First-principles data

crystal	system	functional	bond length Cl-O (at the defect) [Å]
baddeleyite (ZrO2)	vacant zirconium site paired with oxygen-site chlorine, charge state -1, 3-fold coordinated O site, C1 symmetry	PBEsol at r2SCAN's lattice	1.668